DFT results

Formula  Space group  System  Method  Remark  Result
bixbyite In2O3  Ia-3  V on In's site, C2-symmetric In site, charge +2, no free-carrier scattering, 1e20 defects/cm³  r2SCAN + T-matrix and Boltzmann transport  this method missed its lab check on dopants that give free carriers; the defect's scattering is probably a little low  κ_lat at room temperature with the defect modeled as a pure force-constant perturbation 11.2 W m⁻¹ K⁻¹
w-AlN:Sc with Sc at 41.7% of cation sites  -  (0001) thin film under -2% biaxial strain, one quasirandom Al28Sc20N48 supercell, monodomain state  DFT-PBEsol  not checked against measurements  piezoelectric coefficient e33 2.18 C/m²; piezoelectric coefficient e31 -0.79 C/m²; piezoelectric coefficient e15 -0.34 C/m²; piezoelectric modulus e31,f of a laterally clamped film -2.28 C/m²
Si–N bond-breaking reaction of water, assisted by H3PO4, with the Si(OH)-NH corner unit of a silicon nitride model cage (Si4(NH)6, remaining corners bearing H) in aqueous medium  -  explicit solvation by 3 further H2O, 1 mol dm⁻³ etchant, by an associative mechanism  LC-ωPBE-D3(BJ)/SMD//B3LYP-D4  this method missed its lab check; the vibrations don't confirm a saddle  Gibbs free energy of the fifth transition state (Si–O bond cleavage) relative to the separated reactants at 25 °C -8.7 kJ mol⁻¹
wurtzite GaN  P63mc  Ni on Ga's site, neutral, 3 unpaired electrons, 1e20 defects/cm³, averaged over directions  HSE06 (partly with r2SCAN force constants) + T-matrix and Boltzmann transport  the same calculation in r2SCAN missed its lab check; leaves out scattering by the defect's spin or reorientation  lattice thermal conductivity κ_L at room temperature for a boundary mean free path of 20 nm 20.8 W m⁻¹ K⁻¹; lattice thermal conductivity κ_L at room temperature for a boundary mean free path of 100 nm 57.6 W m⁻¹ K⁻¹; lattice thermal conductivity κ_L at room temperature for a boundary mean free path of 1000 nm 133 W m⁻¹ K⁻¹
gaseous SiMe2(OH)2  -  name: dihydroxydimethylsilane  ωB97X-D3(BJ)  -  Si Hirshfeld charge 0.48 e; Hirshfeld charge on each CH3 ligand -0.08 e; Hirshfeld charge on each OH ligand -0.16 e
intermediate in the aqueous cleavage of the Si-Si bond of SiH(OH)-SiH2 in the ring SiH(OH)(SiH2)4 (a cluster model of amorphous silicon) by OH⁻  -  3 further explicit waters, etchant at 1 mol/L, direct path with no adduct; at this point: with the bond broken and a new group on the center  B3LYP-D4/C-PCM  -  Si-Si bond distance (bond to the leaving group) 4.206 Å
gas-phase ion-pair formation e⁻ + SiF3(NHMe) → SiF3⁻ + NHMe⁺ (rearranged) + e⁻  -  -  r2SCAN-D4//ωB97X-D3(BJ)  not checked against measurements  E_th (thermochemical, 0 K) 8.50 eV
(Ca, Ti)-codoped w-AlN with Ca on 8.33% and Ti on 8.33% of cation sites  -  σ = 0, single SQS configuration, Al40Ca4Ti4N48  DFT (LDA)  -  longitudinal bulk acoustic wave velocity along the c axis, open circuit 9.67 km/s
gas-phase dissociation GaMe2(OiPr) → GaMe2 + OiPr  -  -  ωB97M-V//ωB97X-D3(BJ)  not checked against measurements  bond dissociation energy D_0 4.11 eV
aqueous equilibrium [Cu(H2O)6]²⁺ + P2O7⁴⁻ ⇌ [Cu(P2O7)(H2O)4]²⁻ + 2 H2O  -  ligand, in any protonation state: pyrophosphate  PBE0-D3(BJ)/SMD//B3LYP-D4 with no outer waters  the same calculation in ωB97M-V/SMD missed its lab check; the method's mean absolute error on like measurements is 8.8 log units  log10 of the complex formation constant at 25 °C 33.3
Ni5Al3 intermetallic  Cmmm  V_Al, Al on Wyckoff site 4j, axes chosen so that a < b  RPBE + dilute-defect thermodynamics  not checked against measurements  low-temperature effective formation energy at exact stoichiometry 1.77 eV
amorphous oxide with a metal composition of In:Ga:Zn = 1:3:6  -  O atom (bonded to 1 Ga and 2 Zn; 3.43 Å from the defect) at an O vacancy (charge +2; the missing O was bonded to 1 Ga and 3 Zn; nearest metals Zn at 2.1 Å, Zn at 2.4 Å, Ga at 2.5 Å, Ga at 2.9 Å and Zn at 3.2 Å)  DFT-r2SCAN  not checked against measurements; a learned potential made the glass; the structure isn't a minimum in HSE06; includes a lasting rearrangement of the glass; without the cell's charged background, about 0.2 eV higher per unit of positive charge; with the core hole its sign may differ  O 1s binding energy shift in the initial-state approximation, relative to the O mean in the pristine film -0.49 eV; ΔE_B(O 1s, initial state) with respect to the same site in the defect-free cell -0.22 eV
amorphous WO3 with 4.1 OH per nm² (a model of tungsten's native oxide)  -  reaction MoCl5 → MoCl4* + Cl* at a full inhibitor layer of (dimethylamino)trimethylsilane (bound by SiMe3(NMe2) + H* → SiC3H9* + C2H7N; 2.7 per nm²), 1.46 nm² cell  rev-vdW-DF2//r2SCAN+rVV10  not checked against measurements; a higher saddle may lie on the way; an unconfirmed saddle; one patch of a glass that a learned potential made  apparent barrier (transition state vs. separated reactants) 0.74 eV; reaction barrier from the adsorbed state 1.18 eV; shift of the transition-state energy by the inhibitor, inhibited less uninhibited surface, each at its best site 1.29 eV
otherwise hydrogen-terminated Si(001) 2x1 surface  -  reaction H2Se(g) → SeH* + H* (dissociative adsorption) at the two atoms of one dimer (bare Si and bare Si), 2.36 nm² slab cell  rev-vdW-DF2//r2SCAN+rVV10  not checked against measurements  E_ads of the unreacted molecule (negative = bound) -0.75 eV; reaction energy ΔE, separated reactants → product -2.65 eV
vtms adsorbed on Al-terminated θ-CuAl2(001)  -  vtms: vinyltrimethylsilane, SiC5H12  detailed balance with unit sticking on r2SCAN+rVV10//rev-vdW-DF2  the same calculation in rev-vdW-DF2 missed its lab check on binding energies  log10 of the desorption rate constant in s⁻¹ at 200 °C 0.4; log10 of the desorption rate constant in s⁻¹ at 300 °C 3.5; log10 of the desorption rate constant in s⁻¹ at 400 °C 5.6
interstitial H near the interface of amorphous HfO2 on amorphous Al2O3  -  0.3 Å into the amorphous Al2O3 from interface 2, bonded to 1 O at charge +1, bonded to 2 Hf at charge -1  DFT-HSE06  one site in one model; a metastable level; its depth differs with its charge; this method missed its lab check  defect level (+1/0) above E_V of a-HfO2 5.18 eV; E_CBM(a-HfO2) − ε(+1/0) 0.38 eV; defect level (+1/0) above E_V of a-Al2O3 4.95 eV; E_CBM(a-Al2O3) − ε(+1/0) 0.49 eV